Computed values

r²SCAN+U+rVV10 predicts that the (010) face of In2CrTiF8 (space group P-1) (terminated by a half layer of In, with 2 F beneath) has a tensile surface stress averaged over directions of 0.3 N/m.
DFT (r2SCAN) gives the (101) face of TaFeGe (space group Pnma) (TaGe-terminated, with Ta beneath) a tensile surface stress averaged over directions of 2.3 N/m.
DFT (r2SCAN) predicts that the (001) surface of Cu2HgSnS4 (space group I-42m) (ending in half a plane of Cu over 2 S) has a tensile surface stress averaged over directions of -0.1 N/m.
r²SCAN+rVV10 predicts that the (100) face of Cu5Sn2Te7 (space group C2) (Te-terminated, with Cu beneath) has a tensile surface stress averaged over directions of 0.1 N/m.
DFT (r2SCAN) predicts that the (0001) face of epsilon-diindium trisulfide (In-terminated, with 3 S beneath) has a tensile surface stress averaged over directions of 0.1 N/m.
r²SCAN+rVV10 predicts that the (010) face of Ba2MnScS5 (space group Cmc2_1) (S-terminated, with S and Mn beneath) has a tensile surface stress averaged over directions of -0.1 N/m.
r²SCAN+rVV10 gives the (10-11) surface of Bi10Se3 (space group R-3m) (ending in Se over Bi and Bi) a tensile surface stress averaged over directions of 0.7 N/m.
DFT (r2SCAN) gives the (001) face of chromium(IV) oxide (space group Pnma) (terminated by 2 O, with Cr beneath) a tensile surface stress averaged over directions of -0.1 N/m.
DFT (r2SCAN) predicts that the (100) face of Ta4SiC2 (space group Cmcm) (Ta4SiC2-terminated, with Ta4SiC2 beneath) has a tensile surface stress averaged over directions of 2.5 N/m.
DFT (r2SCAN) predicts that the (110) face of EuPt4In (space group F-43m) (terminated by a half layer of Pt, with EuPt2In beneath) has a tensile surface stress averaged over directions of 1.1 N/m.
DFT (r2SCAN) gives the (100) surface of Ca3Ag3Al (space group C2/m) (ending in CaAl over Ag) a tensile surface stress averaged over directions of 0.5 N/m.
DFT (r2SCAN) predicts that the (110) face of rock salt indium monoarsenide (terminated by a half layer of InAs, with InAs beneath) has a tensile surface stress averaged over directions of 0.3 N/m.
r²SCAN+U predicts that the (001) face of stibivanite-2O (VSb2O5) (terminated by a half layer of O, with a half layer of Sb, a half layer of V, a half layer of O, a half layer of O, O, a half layer of O, a half layer of V, a half layer of Sb, 2 Sb, V, 2 O, a half layer of O and 4 O beneath) has a tensile surface stress averaged over directions of 0.1 N/m.
DFT (r2SCAN) predicts that the (110) face of A15 Nb3Te (terminated by a half layer of Te, with Nb beneath) has a tensile surface stress averaged over directions of 2.5 N/m.
r²SCAN+rVV10 predicts that the (001) surface of Ba2GeAs2 (space group P21/c) (ending in Ge over Ba) has a tensile surface stress averaged over directions of 0.3 N/m.
r²SCAN+rVV10 gives the (112) face of CaBiS2F (space group P4/nmm) (terminated by S (out of CaS), with Bi, a half layer of F, S, Ca (out of CaS) and CaS beneath) a tensile surface stress averaged over directions of 0.4 N/m.